SiGeC3 (Cm, No. 8) by HSE12 (remark: doubtful: the cell is unstable against strain in DFT) -> elastic Debye temperature 905.7 K
TiSi3O8 (Cmmm) by r2SCAN meta-GGA -> elastic Debye temperature 1071 K
W3Ti (P4/mmm, No. 123) by DFT (PBEsol) -> elastic Debye temperature 311.5 K
GeSnO4 (Cmmm, No. 65) by r2SCAN meta-GGA -> elastic Debye temperature 638.8 K